Calculated properties

Crystal	Symmetry	measured	Theory	Formation energy [eV per atom]
Zn3As2	P42/nmc	formation enthalpy = -136 kJ/mol	rev-vdW-DF2	-0.1
cubic In2Au	Fm-3m	formation enthalpy = -18 kcal/mol (298.15 K)	revTPSS	-0.2